DFT results

compound, space group, functional, remark, D(E) averaged from about 0.2 eV below to about 0.2 eV above E_F [states/eV per atom]
tetragonal zirconium tin telluride ZrSnTe, "P4/nmm, #129", LDA, doubtful, 0.247